{"formula": "Cd₂ZnO₃", "sg": "Imm2", "xc": "HSE06", "V/N [Å^3/atom]": 14.7}
{"formula": "Cu3In", "sg": "P63/mmc", "xc": "r²SCAN", "ΔEf [eV per atom]": -0.01}
{"formula": "L21 ScPt₂In", "xc": "r²SCAN+rVV10", "volumetric mass density [g/cm³]": 13.18, "energy relative to the most stable decomposition products [meV/atom]": 16, "atomisation energy per atom [eV per atom]": 5.78, "electronic DOS g(EF) [per eV per atom]": 0.42}
{"formula": "AlZr₃N₂", "sg": "P6₃/mmc", "case": "temperature: 1300, phases: crystal", "xc": "r²SCAN", "V_cryst (AIMD, 1300 K) [Å^3/atom]": 15.45}
{"formula": "AgScO₂", "sg": "P6₃/mmc", "case": "(10-10) slab", "xc": "r²SCAN", "surface formation energy [J/m^2]": 0.89}
{"formula": "wurtzite MgTe", "sg": "P63mc", "case": "interstitial P", "xc": "r²SCAN+rVV10", "single-atom phosphorus binding energy in the host [eV]": -2.49, "excess volume of the cell with one added P atom over the pristine cell [Å³]": 16.8, "change in total cell magnetisation on addition of one phosphorus atom [μ_B]": 1}
{"formula": "Al₁₅RhW₈O₄₈", "sg": "P312", "xc": "HSE06", "net spin moment [μB/atom]": 0.00}
{"formula": "LaMgGa4", "sg": "P6/mmm", "xc": "r²SCAN", "volumetric mass density [g/cm³]": 5.99, "energy relative to the most stable decomposition products [meV/atom]": 17, "atomisation energy per atom [eV per atom]": 3.33, "electronic DOS g(EF) [per eV per atom]": 0.29}
{"formula": "ordered Ge₀.₁₈₇₅Si₀.₈₁₂₅", "sg": "P1", "xc": "an optimally tuned hybrid (PBE-based, with a spin-orbit correction)", "calculated energy difference ΔEg between the smallest direct and fundamental band gaps using the optimally tuned (OT) hybrid [eV]": 0.33}
{"formula": "Sc2Zn2In", "sg": "P4/mbm", "xc": "r²SCAN", "volumetric mass density [g/cm³]": 5.78, "energy relative to the most stable decomposition products [meV/atom]": 9, "atomisation energy per atom [eV per atom]": 3.14, "electronic DOS g(EF) [per eV per atom]": 0.55}
{"formula": "Ag₂CdSiTe₄", "sg": "I-4", "xc": "a search for surface states (r²SCAN+rVV10)", "remark": "a learned potential puts a cut that couldn't be used 0.07 J/m² lower", "calculated total extent of surface states into the band gap [eV]": 0.13, "calculated extent of occupied surface states into the band gap [eV]": 0.11, "calculated in-gap extent of unoccupied surface states below the bulk CBM [eV]": 0.03}
{"formula": "Zn₂AlO₂N", "sg": "Pca2₁", "xc": "HSE06", "calculated band gap [eV]": 3.11}
{"formula": "Co₃Pd₅", "sg": "P4/mmm", "xc": "r²SCAN", "V/N [Å^3/atom]": 13.5}
{"formula": "YPdAg₂", "sg": "I4/mmm", "case": "(112) slab", "xc": "r²SCAN", "vacuum work function [eV]": 3.92}
{"formula": "Cu3Au-type NiPt₃", "xc": "r²SCAN", "volumetric mass density [g/cm³]": 18.70, "energy relative to the most stable decomposition products [meV/atom]": 15, "atomisation energy per atom [eV per atom]": 5.49, "electronic DOS g(EF) [per eV per atom]": 1.30}
{"formula": "AgZn₂BO₄", "sg": "I-42m", "xc": "r²SCANh", "ΔEf [eV per atom]": -1.66}
{"formula": "ordered Mg₀.₈Zn₀.₂O", "sg": "Cmc2₁", "xc": "HSE06", "calculated minimum direct band gap [eV]": 4.54, "volumetric mass density [g/cm³]": 3.41, "energy relative to the most stable decomposition products [meV/atom]": 72}
{"formula": "shandite-type Pd₃Tl₂S₂", "xc": "r²SCAN", "shear modulus G [GPa]": 16, "tensile modulus [GPa]": 45}
{"formula": "ordered HgTe₀.₅Se₀.₂₅S₀.₂₅", "sg": "I-4", "xc": "r²SCAN+rVV10", "volumetric mass density [g/cm³]": 7.88, "energy relative to the most stable decomposition products [meV/atom]": 27, "atomisation energy per atom [eV per atom]": 1.90, "electronic DOS g(EF) [per eV per atom]": 0.01}
{"formula": "RhSbAs", "sg": "P2₁/c", "case": "(11-1) slab", "xc": "r²SCAN+rVV10", "surface formation energy [J/m^2]": 1.51}
{"formula": "SnS2", "sg": "Fd-3m", "case": "Cr on Sn's site", "xc": "the study of a defect (r²SCAN, against HSE06's band edges)", "defect formation energy for a midgap Fermi level, minimized over the allowed atomic chemical potentials [eV]": 0.60}
{"formula": "gadolinium zirconate pyrochlore", "case": "(100) slab", "xc": "band alignment (HSE06, as a correction to r²SCAN+rVV10)", "remark": "a learned potential puts a cut that couldn't be used 0.79 J/m² lower", "HSE06 min(CBO, VBO) vs. CdTe [eV]": -2.43, "hole barrier height Φh from CdTe (HSE06, most stable facet) [eV]": -2.43, "electron injection barrier from CdTe at the most stable face (HSE06) [eV]": 5.42}
{"formula": "MgB₂C₂", "sg": "Pnnm", "xc": "G0W0@r²SCAN", "calculated direct–fundamental quasiparticle gap difference (G₀W₀, electron–hole interaction neglected) [eV]": 0.44}
{"formula": "η-Hf₃N₂", "sg": "R-3m", "case": "compare: mixture", "xc": "LDA against the same mixture relaxed again", "LDA energy relative to the mixture of competing phases [meV/atom]": 0.0}